1. Si(100)-(2×1) slab fully H-capped at the dimers, one H per dimer atom, etch step (*Ge)2(*SiH)SiH + F2(g) → (*Ge)(*SiH)SiHF + *GeF (F2 breaking the Si-Ge back bond; Ge in place of two of the site's Si neighbours), simulation cell with a 1.18 nm² cross-section parallel to the surface: r2SCAN+rVV10 zero-point energy correction to the reaction energy, from separated reactants to product 0.06 eV